formula & system & method & remark & minimum removal energy over the sites sampled, any ligands coming from the surface [eV] \\
\hline
hydroxylated monoclinic ZrO2(001), with 7.5 bridging OH per nm², after adsorbing 1.9 HCl per nm² & removal of one surface atom as H2O(g), 1.07 nm² cell & r²SCAN+rVV10 & not checked against measurements; an upper bound & 1.84 \\
(11-20) face of 4H-SiC, initially bare, after uptake of 22.4 F per square nanometre & removal of one surface atom as CF4(g), 1.07 nm² cell & rev-vdW-DF2//r²SCAN+rVV10 & not checked against measurements; a rebuilt layer, which a real surface needn't reach; an upper bound & 8.02 \\
α-Al$_2$O$_3$(1-102) (initially bare) after replacement of 6.6 O/nm² with 2 F per O & removal of one surface atom as AlF3(g), 1.22 nm² cell & RPBE//r²SCAN+rVV10 & not checked against measurements; a rebuilt layer, which a real surface needn't reach; an upper bound & 2.64 \\
diamond(100)-(2×1), with one H on each dimer atom, after adsorbing 2.0 O per nm² & removal of one surface atom as CH(g), 1.01 nm² cell & RPBE//r²SCAN+rVV10 & not checked against measurements; a rebuilt layer, which a real surface needn't reach; an upper bound & 7.74 \\
cubic TaN(100), bare before modification, with each of 7.8 N per nm² replaced by 2 O & removal of one surface atom as TaO2(g), 0.77 nm² cell & rev-vdW-DF2//r²SCAN+rVV10 & not checked against measurements; a rebuilt layer, which a real surface needn't reach; an upper bound; r2SCAN+rVV10's magnetism here may be an artefact; the slab may be too thin; the starting surface has a lower form & 8.07 \\
one-OH-one-H-per-dimer Ge(100)-(2×1) with all OH on the same side of the row, after 2.3 nm⁻² of the OH is displaced by Cl & removal of one surface atom as GeCl2(g), 1.28 nm² cell & HSE06//r²SCAN+rVV10 & not checked against measurements; an upper bound & 3.46 \\
fluorinated MgO(111) holding 13.1 bridging F and 2.2 adsorbed HF, both per nm² & removal of one surface atom as H2O(g), 0.92 nm² cell & rev-vdW-DF2//r²SCAN+rVV10 & not checked against measurements; an upper bound & 3.25 \\
initially clean Ru(10-10) after adsorption of 4.4 I atoms per nm² & removal of one surface atom as RuI3(g), 0.92 nm² cell & RPBE//r²SCAN+rVV10 & not checked against measurements; an upper bound; r2SCAN+rVV10's magnetism here may be an artefact & 8.08 \\
Si(111)(2×2) + 19.5 F/nm², adsorbed on the bare adatom–rest-atom surface & removal of one surface atom as SiF4(g), 1.53 nm² cell & rev-vdW-DF2//r²SCAN+rVV10 & not checked against measurements; a rebuilt layer, which a real surface needn't reach; an upper bound & 1.27 \\
initially clean monoclinic WO$_3$(001) with 3.7 O per nm² each replaced by 2 Br & removal of one surface atom as WO2Br2(g), 1.08 nm² cell & r²SCAN+rVV10 & not checked against measurements; an upper bound & 4.07 \\
initially bare GaN(10-10), after adsorbing 8.1 H per nm² & removal of one surface atom as NH3(g), 0.99 nm² cell & HSE06//r²SCAN+rVV10 & not checked against measurements; an upper bound & 3.63 \\
reconstructed (101) surface of α-cristobalite SiO$_2$ with NH$_2$, with 4.9 HCl per nm² adsorbed & removal of one surface atom as SiCl4(g), 1.63 nm² cell & RPBE//r²SCAN+rVV10 & not checked against measurements; an upper bound; the surface is metastable, as it has a lower form & 5.00 \\
rearranged form of bare C54-TiSi$_2$(001), after adsorbing 23.0 O per nm² & removal of one surface atom as Ti(g), 1.57 nm² cell & rev-vdW-DF2//r²SCAN+rVV10 & not checked against measurements; a rebuilt layer, which a real surface needn't reach; an upper bound & 8.05 \\
initially bare GaAs(110), after adsorbing 8.9 HCl per nm² & removal of one surface atom as AsCl3(g), 1.35 nm² cell & RPBE//r²SCAN+rVV10 & not checked against measurements; a rebuilt layer, which a real surface needn't reach; an upper bound & 3.11 \\
initially bare tetragonal SrTiO3(001), TiO2-ended, after adsorbing 5.0 HF per nm² & removal of one surface atom as H2O(g), 1.21 nm² cell & r²SCAN+rVV10 & not checked against measurements; a rebuilt layer, which a real surface needn't reach; an upper bound & 1.42 \\
otherwise bare anatase TiO$_2$(001) slab carrying 7.0 adsorbed HBr per nm² & removal of one surface atom as H2O(g), 1.28 nm² cell & RPBE//r²SCAN+rVV10 & not checked against measurements; a rebuilt layer, which a real surface needn't reach; an upper bound; the starting surface has a lower form & 0.44 \\
initially bare Si0.5Ge0.5(100), with buckled dimers (p(2×2)), after adsorbing 4.9 HF per nm² & removal of one surface atom as SiF4(g), 1.23 nm² cell & HSE06//r²SCAN+rVV10 & not checked against measurements; a rebuilt layer, which a real surface needn't reach; an upper bound; one random arrangement of the alloy & 1.62 \\